First-principles data

We ran r²SCAN+rVV10 on a neutral Sn atom on Ga's site in clean GaSb(110) surface (cell cross-section 1.58 nm² parallel to the surface) and found that its top-layer Sn Bader charge is 0.28 e, its net Bader charge on the Sn atom in the second atomic layer is 0.34 e, its Sn Bader charge, third atomic layer is 0.35 e, its tin Bader charge, fourth atomic layer is 0.36 e and its QTAIM charge of the Sn atom in the sixth atomic layer is 0.36 e. We ran HSE06 on a substitutional Ag dopant in diamond (C) (total magnetic moment 2 μB for q = -1 and 1 μB for q = -2) (remark: the spin is unsure; such barriers missed their lab check, and real ones can be far lower) and found that its Marcus electron-capture barrier, q = -1 is 1.35 eV. When the reaction BCl3 → BCl2* + Cl* (dissociative adsorption) on bare Al(111) facet (cell cross-section 1.10 nm² parallel to the surface) is calculated with r²SCAN+rVV10 (remark: not checked against measurements), the adsorption energy of the reactant before it reacts (negative values mean binding) is -0.51 eV, the E(product) − E(separated reactants) is -0.58 eV and the reaction energy ΔE, separated reactants → product, at the most favorable site found is -0.80 eV. We ran r²SCAN on hexagonal ZnO (P63mc) with P substituting for 6.25% of the Zn atoms (2.6×10²¹ cm⁻³) (periodic neutral dopants, r2SCAN lattice of the undoped material, dopant site symmetry m, SOC not included) (remark: not checked against measurements) and found that its VBM shift upon doping, with host-core alignment is -0.035 eV, its spectral weight P_Km(k) of the valence band edge state is 63 %, its VBM weight on P is 0.5 %, its conduction-band shift ΔE_c relative to the undoped crystal, aligned at the host cores is 0.564 eV, its spectral weight retained by the conduction band edge is 67 % and its CBM weight on P is 12 %. When the reaction Al-O + HF → Al-F + H-O of one molecule with one Al-O bond in a-MgAl2O4 (one Al–O site (1.76 Å) chosen for a low transition state, Al attacked and bonded to 4 O, O leaving and bonded to 2 Al and 1 Mg at 109° and 151° to the bond, measured in the product) is calculated with r²SCAN+rVV10 (remark: a learned potential made the glass; other bonds change too; the attacked bond doesn't fully break), the distance between the attacked Al and the leaving O is 1.95 angstrom, the Al(attacked)–F(molecule) distance is 1.79 angstrom, the distance of the transferred hydrogen atom from the molecule's fluorine atom is 3.39 angstrom and the r(leaving O···transferred H) is 1.02 angstrom. When an O atom (bonded to 2 Si at 1.61 to 1.70 Å with an angle of 160°; 1.7 Å from the defect's centre; at the Si/SiO2 interface at the channel's lower face) at a Si dangling bond (backed by two Si and one O) (charge -1; 0.1 Å into the Si from the Si/SiO2 interface at the channel's lower face) in a stack of ZrO2/SiO2/(001) Si heterostructure is calculated with PBEsol ΔSCF on HSE06 geometries (remark: atoms' shifts narrowly missed their lab check; one small model of the interface), the O 1s core-electron binding energy (CEBE) minus its mean inside the amorphous SiO2 on the channel's top face without the defect is -2.02 eV, the initial-state term of the O 1s binding-energy shift relative to the average line in the amorphous SiO2 on the channel's top face without the defect is -0.81 eV and the final-state (screening) part of the O 1s shift relative to the mean line inside the amorphous SiO2 on the channel's upper face without the defect is -1.21 eV. When a single H atom adsorbed on the bare (-111) surface of monoclinic ZrO2 is calculated with transition-state theory on rev-vdW-DF2 with r²SCAN+rVV10's prefactor (remark: the same calculation in r2SCAN+rVV10 missed its lab check on barriers; it may desorb before it hops), the site-to-site jump frequency per path along the easiest direction at 25 °C is 1.8e-14 s⁻¹, the site-to-site jump frequency per path along the easiest direction at 100 °C is 4.2e-09 s⁻¹, the site-to-site jump frequency per path along the easiest direction at 250 °C is 0.0056 s⁻¹ and the site-to-site jump frequency per path along the easiest direction at 400 °C is 14 s⁻¹. When a Ga atom (bonded to 4 O; 3.56 Å from the defect) at an O vacancy holding one H (charge +1; as H on metal; the missing O was bonded to 2 In, 1 Ga and 1 Zn; nearest metals Ga at 1.6 Å, Zn at 2.1 Å, In at 2.4 Å, In at 2.5 Å and Ga at 3.2 Å) in amorphous In-Ga-Zn oxide (In:Ga:Zn = 4:1:1) is calculated with LAK on r²SCAN geometries (remark: such values missed their lab check; a learned potential made the glass), the ⁷¹Ga C_Q is 11.8 MHz.